{"compound": "amorphous InGaZnO4 of low density (4.75 g/cm³)", "system": "In atom (neighbours O at 2.06, 2.10, 2.13, 2.18 and 2.23 Å; H at 2.30 Å; nearest metal Ga at 2.90 Å; 2.3 Å from the defect) at interstitial H (charge 0; as H on metal; nearest metals In at 2.3 Å, In at 2.5 Å, In at 2.6 Å, Ga at 2.7 Å and In at 2.8 Å)", "method": "HSE06 on r²SCAN geometries", "remark": "a learned potential made the glass; the structure isn't a minimum in HSE06; this method's Ga and In couplings were 30 to 70% too small in two measured radicals; the isotropic part lacks core polarization; this form is never the stable one in HSE06", "A_iso(¹¹⁵In) [MHz]": -199, "¹¹⁵In hyperfine coupling tensor principal component (smallest in magnitude) [MHz]": -184, "intermediate-magnitude principal value of the ¹¹⁵In hyperfine tensor [MHz]": -205, "principal hyperfine parameter Aii of ¹¹⁵In (largest in magnitude) [MHz]": -208}